Calculated properties

crystal & method & wavenumber of the lowest-lying optical phonon at the Brillouin zone centre (negative if imaginary) [cm^-1] \\
\hline
orthorhombic Cu₂GeSe₃ & r2SCAN & 53.02 \\